Crystal  Symmetry  Case  Theory  Result
K2NiF4-type Ba2RuO4  I4/mmm  double counting: following, bands: r2scan, kelvin: 600  r2SCAN+DMFT at 600 K, paramagnetic, with an assumed rate for phonons  DMFT-calculated specific electrical resistance at 600 K 292 μΩ-cm
Nb4InO5F  P4/mmm  -  r2SCAN, from the Fermi surface  mean free-carrier plasma frequency ωpl 2.54 eV